Calculated properties

We ran HSE06 + transition-state theory with r2SCAN prefactors on H at an interstitial site in amorphous In-Ga-Zn oxide (In:Ga:Zn = 3:1:1 at. ratio) (sample #8, 168 atoms) (remark: a learned potential made the glass; the activation energy is too high, to judge by measurements) and found that its effective activation energy of defect diffusion, charge state +1, 100 to 400 °C is 1.48 eV and its log10 of the diffusion pre-exponential factor D$_0$ in cm²/s, charge state +1, 100 to 400 °C is -0.4.

When the reaction N-H* + Si(nPr)Cl3 → N-Si(nPr)Cl2* + HCl (first ligand exchange) on β-Si3N4(0001) with 6.0 NH2 and 6.0 NH per nm² (1.50 nm² cell) is calculated with transition-state theory on rev-vdW-DF2//r2SCAN+rVV10 (remark: r2SCAN+rVV10 missed its lab check on barriers), the log10 of the rate constant in s⁻¹ from the adsorbed state at 300 °C is 7.2 and the log10 of the rate constant in s⁻¹ from the adsorbed state at 400 °C is 7.9.

We ran PBEsol + Boltzmann transport on CsCl-type NiAl(110) roughened by a half-monolayer strip of its own atoms between two straight steps (step-step distance approx. 12.1 Å, in-plane cell area 70 Å²) (remark: the same calculation in r2SCAN missed its lab check on pure metals) and found that its 1 - p (0 for a specular surface) is 0.555, its direction-averaged (ρ − ρ$_{bulk}$)·d per surface of a thick film is 7.64 μΩ cm nm, its thickness times the resistivity added by one surface of a thick film, for [001] current running along the steps is 5.62 μΩ cm nm and its thick-film resistivity increase times thickness per surface for current along [1$\bar{1}$0], perpendicular to the steps is 9.65 μΩ cm nm.

We ran r2SCAN ΔSCF on r2SCAN+rVV10 geometries on a Hf atom (in C9H24HfN3; bonded to 3 N, and to O of the surface) of the adsorbed product of the step O-H* + Hf(NEtMe)4 → O-Hf(NEtMe)3* + HNEtMe on Si(100)-(2×1), with one OH and one H on each dimer, and every OH on the same side of the row (coverage 0.85 per nm²) (remark: not checked against measurements; the product may have lower forms; less sure for a transition metal in a compound) and found that its initial-state part of the Hf 4f7/2 shift (relative to Hf bonded to 4 N in gaseous Hf(NEtMe)4) is 0.90 eV.

We ran ωB97M-V//ωB97X-D3(BJ) on the gas-phase dissociation GeMe2I2⁻ → GeMe2I + I⁻ (remark: not checked against measurements) and found that its D(0 K) is 1.18 eV.

We ran r2SCAN on a Ga atom (bonded to 4 O; 3.78 Å from the defect) at interstitial H (charge -1; as a hydroxyl; nearest metals Ga at 2.5 Å, Ga at 2.5 Å, Zn at 2.9 Å, Ga at 3.0 Å and Ga at 3.2 Å) in amorphous Ga-Zn mixed oxide with a molar Ga-to-Zn ratio of 2:1 (remark: such values missed their lab check; a learned potential made the glass; metals trap two of the electrons, and in HSE06 such forms are almost never as stable as charge +1; includes a lasting rearrangement of the glass) and found that its ⁷¹Ga quadrupole coupling constant (C_Q) is 24.4 MHz and its electric field gradient asymmetry parameter is 0.79.

We ran PBEsol on a vacant Y site on the Si/Y-terminated (001) facet of YSi (structure type CrB) (unreconstructed surface) (remark: not checked against measurements; this ideal face wouldn't be stable in equilibrium) and found that its effective formation energy E$_f$,eff at T = 300 °C, referenced to the stoichiometric bulk is 1.12 eV.

When decomposition of surface-bound CH to atomic C and H on the silicon-terminated (10$\bar{1}$2) facet of NbSi$_2$ is calculated with optB88-vdW//rev-vdW-DF2 (remark: the same calculation in rev-vdW-DF2 missed its lab check), the forward activation barrier from the adsorbed reactant is 1.57 eV.

We ran TASK on r2SCAN geometries on 3C-SiC (space group F-43m) with 0.926% of the Si atoms replaced by P (4.5×10²⁰ cm⁻³) (periodic charge-neutral doping, pristine r2SCAN lattice constants, SOC not included) (remark: not checked against measurements) and found that its Fermi energy E$_F$ above the conduction-band minimum (CBM) is 0.319 eV.

When the reaction Rh(acac)(CO)2* → Rh(CO)2* + acac* on Rh(111) precovered with 3.8 NH per nm² (1.57 nm² cell, acac: acetylacetonate) is calculated with harmonic transition-state theory on rev-vdW-DF2 (remark: this method missed its lab check on clean surfaces' barriers; may be too fast, as any rise to the separated fragments isn't counted), the base-10 logarithm of the forward reaction rate constant in s⁻¹ at 200 °C is 3.7, the base-10 logarithm of the forward reaction rate constant in s⁻¹ at 300 °C is 5.5, the base-10 logarithm of the forward reaction rate constant in s⁻¹ at 400 °C is 6.9 and the log₁₀ of the reaction probability per gas-surface collision at 300 °C, without blocking by the layer is 0.0.

When the reaction Ru(C6H6)(chd) → C12H13Ru* + H* (by C-H scission; Ru(C6H6)(chd) = (benzene)(1,3-cyclohexadiene)ruthenium) at a full inhibitor layer of aniline (bound by aniline → C6H6N* + ½ H2; 1.9 per nm²) on clean Ru(0001) (lateral cell area 1.57 nm², under 10 Pa of gas) is calculated with transition-state theory on rev-vdW-DF2//r2SCAN+rVV10 (remark: not checked against measurements; a spectator ligand has slipped on or left its metal; an unconfirmed saddle; the top may be a constrained point on the way into the layer; with estimated vibrations), the Arrhenius activation energy for reaction from the adsorbed state (250 °C) is 0.77 eV, the common logarithm of the forward reaction rate coefficient (per second, from the adsorbed state) at 250 °C is 5.4, the decadic logarithm of the reverse reaction rate constant, k in s⁻¹, at 250 °C is 11.9 and the log10 of the reaction probability per impingement at T = 250 °C is -5.3.

We ran r2SCAN on r2SCAN+rVV10 geometries on a surface Ti atom (bonded to 7 Si, and to Ga and C of the adsorbate; level with the adsorbate-free surface's top heavy atom) beside reacted GaMe3 (split into C2H6Ga (on Si and Ti) and CH3 (on Si and Ti)) on bare (001) surface of C54-TiSi$_2$ (θ = 0.64 nm⁻²) (remark: the thin slab distorts; the surface is metastable, as it has a lower form; other products may be lower) and found that its Bader charge on Ti in the ground state is 1.26 e and its QTAIM charge of Ti in the presence of the core hole, including the hole's charge is 0.86 e.